DFT results

When titanium disilicide [Fddd, orthorhombic] (C54 structure, axes b < a < c, in biaxial tension in (001), equal strains in the plane, free along its normal) is calculated with r²SCAN, the length of the most stretched Si–Si bond at 22% biaxial strain is 3.555 Å.